{"compound": "In3P2As", "space_group": "Pmn2_1", "method": "DFT (PBEsol)", "bulk modulus [GPa]": 63}
{"compound": "CaLiNaBr4", "space_group": "Cm", "method": "DFT (PBEsol)", "bulk modulus [GPa]": 15}
{"compound": "Cu2BaSi", "space_group": "C2/m", "method": "r2SCAN meta-GGA", "bulk modulus [GPa]": 64}
{"compound": "Al2SSe2", "space_group": "Cm", "method": "DFT (PBEsol)", "remark": "doubtful: it relaxed to a cell whose proportions differ from the given one's by over 8%", "bulk modulus [GPa]": 31}
{"compound": "CoMoVTi", "space_group": "P4mm", "method": "MACE-MPA-0 (machine-learned potential)", "bulk modulus [GPa]": 203}
{"compound": "Sc4P3Se", "space_group": "Pm-3m", "method": "HSEsol", "bulk modulus [GPa]": 108}
{"compound": "Pb2FeLiO6", "space_group": "R3", "method": "SevenNet-0 (machine-learned potential)", "bulk modulus [GPa]": 74}
{"compound": "Sn6Rh4La", "space_group": "I-42m", "method": "DFT (PBEsol)", "bulk modulus [GPa]": 120}
{"compound": "Mg2Zn4Se2S3Te", "space_group": "Cm", "method": "MACE-MPA-0 (machine-learned potential)", "bulk modulus [GPa]": 52}
{"compound": "ordered Ta0.25Nb0.75Co3", "space_group": "Im-3m", "method": "MACE-MPA-0 (machine-learned potential)", "bulk modulus [GPa]": 237}
{"compound": "ordered Ta0.25Nb0.75Co2Al", "space_group": "Pm-3m", "method": "MACE-MPA-0 (machine-learned potential)", "bulk modulus [GPa]": 217}
{"compound": "Ti3Zr3SiAs2", "space_group": "P-62m", "method": "MACE-MPA-0 (machine-learned potential)", "bulk modulus [GPa]": 147}
{"compound": "CoNiAu2Sn8", "space_group": "I4/mmm", "method": "r2SCAN meta-GGA", "bulk modulus [GPa]": 86}
{"compound": "BaCu2Al", "space_group": "P63/mmc", "method": "DFT (PBEsol)", "bulk modulus [GPa]": 54}
{"compound": "Zn3SrBa2O6", "space_group": "C2", "method": "DFT (PBEsol)", "bulk modulus [GPa]": 94}
{"compound": "Zn3Mg3S5Se", "space_group": "Cm", "method": "DFT (PBEsol)", "bulk modulus [GPa]": 65}
{"compound": "Zn4Ru", "space_group": "I4/m", "method": "MACE-MPA-0 (machine-learned potential)", "bulk modulus [GPa]": 95}
{"compound": "CoZrHfSi2", "space_group": "C2/m", "method": "PET-OMat-S (machine-learned potential)", "bulk modulus [GPa]": 159}
{"compound": "SnGaRh2Ta8", "space_group": "P422", "method": "PET-OMAD-S (machine-learned potential)", "bulk modulus [GPa]": 199}
{"compound": "ZnMoZrHf", "space_group": "F-43m", "method": "DFT (PBEsol)", "bulk modulus [GPa]": 146}
{"compound": "Rb6AsBi", "space_group": "P-6m2", "method": "MACE-MPA-0 (machine-learned potential)", "bulk modulus [GPa]": 10}
{"compound": "Cu9Ag", "space_group": "C2/m", "method": "DFT (PBEsol)", "bulk modulus [GPa]": 161}
{"compound": "ordered Rb2Se0.25S0.25Te0.5", "space_group": "P2/m", "method": "r2SCAN meta-GGA", "bulk modulus [GPa]": 14}
{"compound": "Ga2Ag3Sc2", "space_group": "Cmmm", "method": "MACE-MPA-0 (machine-learned potential)", "bulk modulus [GPa]": 74}